[r2SCAN] RhSbS (P213): cell volume per atom = 18.6 Å3/atom
[r2SCAN] Al₃Ba₁₀Ge₇ (P6₃/mcm, no. 193), (10-11) surface plane, outermost layer AlGe, subsurface Ba: azimuthally averaged tensile surface stress = 0.1 N/m